Calculated properties

crystal; symmetry; theory; remark; near-Fermi-level density of states (DOS, window half-width ≈ 0.2 eV) [states/eV per atom]
Ge2Ga2Te5; P-3m1; LDA; doubtful; 0.381